Calculated properties

near-interfacial H_i defect in an a-Y2O3/a-SiO2 stack, depth of 3.9 Å in amorphous SiO2 from interface 1, 1 O neighbor(s) in charge state +1, 1 Si neighbor(s) in charge state -1; HSE06 (remark: one site in one model; shallow levels aren't counted; its depth differs with its charge); stable charge with the Fermi level at the VBM of amorphous Y2O3: 1 e; stable charge with the Fermi level at the CBM of amorphous Y2O3: -1 e